Simulation summary

Rb2CdHgF6 (rubidium cadmium mercury fluoride) (Fm-3m, #225); WC (remark: doubtful: the cell and its end members may not have kept one structure); energy of mixing from RbCdF3 and RbHgF3 in the Pm-3m structure 1.313 meV/atom